Calculated properties

## ZrSi2 (#63), germanium atom occupying a silicon lattice site, the 4c Si site whose nearest neighbor is Si at 2.39 Å
RPBE results
remark: not checked against measurements
formation energy above that of the most favorable Ge site, at the Zr-rich extreme where the formation energy of a native defect falls to zero: 0.10 eV
formation energy above that of the most favorable Ge site, at the Si-rich extreme where the formation energy of a native defect falls to zero: 0.10 eV
formation energy relative to the most stable Ge site, at the midpoint of the chemical potential range: 0.10 eV

## HfZrO4 (Pc), C on O's site next to a vacancy of O, polar orthorhombic phase, Hf and Zr in alternate (001) planes, charge -1, spin 1/2, on the O site with 1 Hf and 2 Zr at a mean 2.11 Å and the O site with 2 Hf and 2 Zr at a mean 2.19 Å, about C1 symmetry
HSE06 results
remark: this charge is never the stable one
total spin-up minus spin-down population of the C atoms: 0.06 electrons
total spin-up minus spin-down population of the Hf atoms: 0.17 electrons
total spin-up minus spin-down population of the O atoms: 0.28 electrons
total spin-up minus spin-down population of the Zr atoms: 0.48 electrons

## SiO2 on 4H-SiC(0001) and (000-1) (model 3), Si dangling bond (backed by three C) (charge +1; 1.0 Å into the 4H-SiC from the interface at the Si face (0001) of 4H-SiC; nearest its centre are Si at 0.0 Å, C at 1.8 Å and C at 1.8 Å) in a stack
PBEsol on HSE06 geometries results
remark: atoms' shifts narrowly missed their lab check; one small model of the interface
defect-induced initial-state Si 2p CLS of a single atom at 3.3 Å from the centre of the defect: 0.54 eV
mean initial-state C 1s core-electron binding energy shift (ΔCEBE) induced by the defect on 2 atoms lying 3.3 Å from its centre: 0.53 eV
defect-induced initial-state C 1s CLS of a single atom at 3.4 Å from the centre of the defect: 0.52 eV
defect-induced initial-state O 1s CLS of a single atom at 3.4 Å from the centre of the defect: 0.47 eV

## aqueous conversion of [CoF4(H2O)2]⁻ (octahedral, singlet) to [CoF4(H2O)2]⁻ (octahedral, quintet)
PBE0-D3(BJ)/SMD//B3LYP-D4 with no outer waters results
remark: not checked against measurements
ΔG° at 25 °C: -55.0 kJ/mol

## amorphous HfO2 with 6.7 OH/nm², reaction butanal → C4H7O* + H* (as an enolate), 1.19 nm² cell
rev-vdW-DF2//r²SCAN+rVV10 results
remark: not checked against measurements; one patch of a glass that a learned potential made
ΔE, separated reactants → adsorbed products, annealed surface: -0.76 eV

## free-standing monolayer 1H-MoS2 with one Mo vacancy, in a periodic sheet of 80 atoms
HSE06-D3(BJ) on r²SCAN+rVV10 geometries results
calculated gap between the filled and empty levels at Γ: 0.90 eV

## RuSi (#221), random distribution of Si on the Ru sublattice, 11.8 per 100 lattice sites, or 24% of the Ru sites
r²SCAN on PBEsol geometries results
remark: the lattice partly rebuilt itself on relaxing; a cell changed shape, which a film might not allow; not fully relaxed
approximate relative contribution of silicon to the PDOS at EF: 21 %
approximate relative contribution of ruthenium to the PDOS at EF: 79 %

## amorphous Ga-Zn-O with Ga:Zn = 1:2, Ga atom (with a share of the trapped electrons; neighbours O at 1.88, 1.89 and 1.96 Å; nearest metal Zn at 2.46 Å; 2.29 Å from the defect) at interstitial H (charge -1; as a hydroxyl; nearest metals Ga at 2.3 Å, Zn at 2.3 Å, Zn at 2.4 Å, Zn at 2.6 Å and Zn at 2.7 Å)
r²SCAN results
remark: a learned potential made the glass; metals trap two of the electrons, and in HSE06 such forms are almost never as stable as charge +1; includes a lasting rearrangement of the glass
increase in s-electron count within the atomic sphere relative to the same atom without the defect: 0.12

## bare (111)-oriented rhodium surface, C atom (in C4H10AlO; bonded to 3 H and Al) of reacted AlMe2(OiPr) (split into C4H10AlO (on Rh) and CH3 (on Rh)), coverage 1.01 per nm²
RPBE ΔSCF on r²SCAN+rVV10 geometries results
remark: not checked against measurements; other products may be lower
ΔEB(C 1s) relative to C bonded to 3 H and Al in AlMe2(OiPr)(g), after adding the adsorbate-free surface's work function Φ: -1.15 eV

## CH3CHNHCH3 on Ni-terminated δ-Ni2Si(100), indexed with b < a < c
rev-vdW-DF2 results
remark: this method missed its lab check
E_form (ref. CH4(g), NH3(g), H2(g)): 1.62 eV

## isolated neutral Si–Ga diatomic system, lowest electronic state found, relative to the separate atoms
scalar-relativistic ωB97M-V results
remark: not checked against measurements
potential energy of interaction with the atoms 1.1 Å apart: 42.76 eV
potential energy of interaction with the atoms 1.2 Å apart: 28.44 eV
potential energy of interaction with the atoms 1.3 Å apart: 18.80 eV
potential energy of interaction with the atoms 1.4 Å apart: 12.14 eV
potential energy of interaction with the atoms 1.5 Å apart: 7.493 eV
potential energy of interaction with the atoms 1.6 Å apart: 4.278 eV

## gas-phase dissociation GaMe(OEt) → GaMe + OEt
PBE0-D3(BJ)//ωB97X-D3(BJ) results
remark: not checked against measurements; a structure keeps a stray imaginary mode
D_0: 2.20 eV

## Zr(OiPr)4 adsorbed on bare Cu(111), coverage 0.67 per nm², intact
vdW-DF2 results
remark: the same calculation in r2SCAN+rVV10 missed its lab check; counts from the monomer, though the vapour can be largely dimers
E_ads (negative for stable adsorption): -1.05 eV

## bare Ru(0001), tetrakis(tert-butoxo)hafnium adsorbed on a full inhibitor layer of acetylacetone (enol) (bound by Hacac → C5H7O2* + ½ H2; 2.5 per nm²), less one molecule per cell,, 1.57 nm² cell
transition-state theory on rev-vdW-DF2//r²SCAN+rVV10 results
remark: not checked against measurements; with estimated vibrations
activation energy of non-dissociative desorption at 250 °C (Arrhenius): 0.94 eV
150 °C rate constant for desorption as the intact molecule, as log10(k/s⁻¹): 9.6
250 °C rate constant for desorption as the intact molecule, as log10(k/s⁻¹): 11.8

## amorphous Ta2O5 with 4.7 OH/nm², reaction O-H* + TaCl5 → O-TaCl4* + HCl (first ligand exchange), 1.27 nm² cell
ωB97M-V//r²SCAN+rVV10 results
remark: r2SCAN+rVV10 missed its lab check on barriers; one patch of a glass that a learned potential made; other bonds change too
ΔE‡ (from the adsorbed state): 0.67 eV
ΔETS with reactants at infinite separation as reference: -1.93 eV
Ea,rev (from an intermediate): 0.07 eV
max(Ej − Ei) over all states i and later states j of the reaction path, including the desorbed state: 1.00 eV

## Li2AgSn (#216), r2SCAN structure
r²SCAN results
areal ballistic conductance for transport normal to the (001) plane: 0.613 ×10¹⁵ S/m²
areal ballistic conductance for transport normal to the (110) plane: 0.611 ×10¹⁵ S/m²
areal ballistic conductance for transport normal to the (111) plane: 0.625 ×10¹⁵ S/m²

## the gas-phase dissociative ionization e⁻ + Mo(CO)5(CNMe) → Mo(CO)4(CNMe)⁺ + CO + 2 e⁻, CNMe: methyl isocyanide
ωB97M-V//ωB97X-D3(BJ) results
remark: not checked against measurements; far from the other functionals
0 K thermochemical threshold energy: 8.58 eV

## H:Si(001)-2×1, band of the scissor of BH2 bonded to two Ge (one mode per cell) at the reacting site after the step BH3(g) + H* → BH2* + H2(g) (at a surface Ge atom next to Ge), 2.4 nm² cell
PBEsol results
remark: not checked against measurements; the product may have lower forms
IR intensity per cell from the dynamic dipole normal to the surface: 6.9 km/mol

## amorphous In-Ga-Zn oxide (In:Ga:Zn = 1:1:4), O atom (bonded to 2 In and 1 Zn; to 3 In and 1 Zn without the defect; 3.18 Å from the defect) at an O vacancy holding two H (charge 0; as two H on metals; the missing O was bonded to 4 Zn; nearest metals Zn at 1.9 Å, Zn at 2.0 Å, Zn at 2.1 Å, Zn at 2.1 Å and Zn at 3.7 Å)
r²SCAN results
remark: not checked against measurements; a learned potential made the glass; includes a lasting rearrangement of the glass; with the core hole its sign may differ
initial-state O 1s core-level binding energy shift relative to the O average in the defect-free film: -0.67 eV
defect-induced initial-state shift in the O 1s binding energy of the same atom: -0.36 eV

## underdense amorphous InGaZnO4 of density 4.75 g/cm³, In atom (neighbours O at 2.10, 2.15, 2.15, 2.18 and 2.19 Å; nearest metal Zn at 2.92 Å; 4.38 Å from the defect) at an O vacancy (charge +1; the missing O was bonded to 3 In; nearest metals In at 1.8 Å, In at 2.0 Å, In at 2.2 Å, Zn at 3.2 Å and Zn at 3.4 Å)
LAK on r²SCAN geometries results
remark: a learned potential made the glass; this form is never the stable one in HSE06
s contribution to the local spin moment in the PAW sphere: 0.004 electrons
spin-up minus spin-down p occupancy of the atom's PAW sphere: 0.000 electrons
spin-up minus spin-down d occupation in the atom's PAW sphere: 0.001 electrons

## PdTe2 (#164), r2SCAN structure
LAK results
remark: without dispersion, so weakly bound layers or chains may lie too far apart
mean Fermi velocity vF: 8.17 ×10⁵ m/s

## bare W(110), reaction Zr(NMe2)4 → C8H23N4Zr* + H* (by C-H scission; Zr(NMe2)4 = tetrakis(dimethylamido)zirconium) at a full inhibitor layer of (dimethylamino)trimethylsilane (bound by SiMe3(NMe2) → SiC5H14N* + ½ H2; 2.0 per nm²), 1.48 nm² cell
r²SCAN+rVV10 results
remark: not checked against measurements; an unconfirmed saddle; the inhibitors move aside, over an unknown barrier
ΔE‡ relative to the separated reactants: 0.13 eV
barrier height measured from the adsorbed state: 0.83 eV
shift of the transition-state energy by the inhibitor, inhibited less uninhibited surface, each at its best site: 3.91 eV

## alpha-quartz SiO2, complex of an oxygen self-interstitial and a carbon atom occupying a silicon lattice site, charge 0
r²SCAN results
remark: such values missed their lab check; the frozen core may make Si's shifts 10 to 20% too large
initial-state Si 2p BE shift vs. pristine bulk (one atom, 2.6 Å from defect center): 0.37 eV
initial-state Si 2p BE shift vs. pristine bulk (one atom, 3.0 Å from defect center): -0.03 eV
initial-state Si 2p BE shift vs. pristine bulk (one atom, 3.2 Å from defect center): 0.22 eV
initial-state Si 2p BE shift vs. pristine bulk (one atom, 3.3 Å from defect center): 0.29 eV

## isolated neutral Cr–Pb diatomic system, lowest electronic state found, relative to the separate atoms
scalar-relativistic MP2 results
remark: not checked against measurements; lacks spin-orbit coupling, which matters here
potential energy of interaction with the atoms 1.6 Å apart: 16.54 eV
potential energy of interaction with the atoms 1.8 Å apart: 6.736 eV
potential energy of interaction with the atoms 2 Å apart: 2.375 eV
potential energy of interaction with the atoms 2.2 Å apart: 0.296 eV
potential energy of interaction with the atoms 2.4 Å apart: -0.629 eV